Calculated properties

rev-vdW-DF2 run on Si-terminated HfSi(210) slab (bulk axes b < c < a) with adsorbed cyclic CH2CH2CH2CH2CH (remark: this method missed its lab check) finished: formation energy ΔEf with respect to gaseous CH4 and H2 = 3.59 eV
DD-RSH-CAM run on sphalerite zinc telluride, Mo interstitial (Mo_i) (remark: a lower state may be missing; spin-orbit coupling matters here, and is left out; less sure for a partly filled d or f shell; a charge may not be stable; this method missed its lab check) finished: (2+/3+) charge transition level above the VBM = 0.21 eV, (2+/3+) charge transition level below the CBM = 2.59 eV